First-principles data

With DFT-LDA, we obtain for Ta4NiCo [I422] (+1.5% uniaxial strain along [001]) a N(E) within ~0.2 eV of EF of 0.937 states/eV per atom, an E_strained − E_unstrained of 3.281 meV per atom and a stress along the uniaxial loading direction (positive for tension) of 4.780 GPa.

With DFT-LDA, we obtain for CuO [P42/mmc] a N(E) within ~0.2 eV of EF of 0.558 states/eV per atom and an avg. Fermi velocity vF of 2.980 10⁵ m/s.

With rSCAN, we obtain for B3AlNSb3 [R3m] a N(E) within ~0.2 eV of EF of 0.241 states/eV per atom.

With DFT (r2SCAN), we obtain for Mo3Ir2Cu3 [Amm2] a N(E) within ~0.2 eV of EF of 0.942 states/eV per atom.

With MS1, we obtain for B19 WIr [Pmma] (+0.75% biaxial strain in the (100) plane) a N(E) within ~0.2 eV of EF of 0.594 states/eV per atom, an avg. Fermi velocity vF of 5.859 10⁵ m/s, an E_strained − E_unstrained of 3.696 meV per atom and a mean in-plane normal stress in the tension-positive convention of 5.463 GPa.

With hybrid DFT (HSE06), we obtain for TiPTe [Immm] a N(E) within ~0.2 eV of EF of 0.080 states/eV per atom, a Hill-averaged shear modulus GH of 94.42 GPa, a Young's modulus E in the Hill approximation of 221.6 GPa, a Hill-averaged Poisson ratio of 0.173, a longitudinal sound speed in the polycrystalline material of 6.196 km/s and an aggregate shear-wave velocity VS of 3.895 km/s.

With DFT-LDA, we obtain for PtNi5 [Cmmm] (on the lattice of CoNi5) a N(E) within ~0.2 eV of EF of 1.655 states/eV per atom, a spin polarisation in the vicinity of the Fermi level of -60.02 % and a maximum spin magnetic moment on a single atom of 0.597 μ_B.

With DFT (PBEsol), we obtain for Ca2NiP [Amm2] a N(E) within ~0.2 eV of EF of 0.670 states/eV per atom, an avg. Fermi velocity vF of 2.534 10⁵ m/s, a Hill-averaged shear modulus GH of 28.67 GPa, a Young's modulus E in the Hill approximation of 73.44 GPa, a direction-averaged Drude plasma frequency of 2.701 eV and a bulk resistivity × MFP, directional mean of 21.95 10⁻¹⁶ Ω m².